Simulation summary

Formula	Theory	Remark	Activation enthalpy at 298 K (one step) [kJ/mol]
gas-phase reaction SiH3(SH) → SiH2 + H2S	CCSD(T)//PBE0-D3(BJ)	not checked against measurements; the saddle lies below the separated products	263.9
gas-phase reaction SiCl3OCH(CH2N(CH3)2)(CH3) → CH3N(CH3)CH2C(CH3)O + SiHCl3	rev-vdW-DF2//PBE0-D3(BJ)	the same calculation in ωB97M-V missed its lab check on main-group barriers	221.8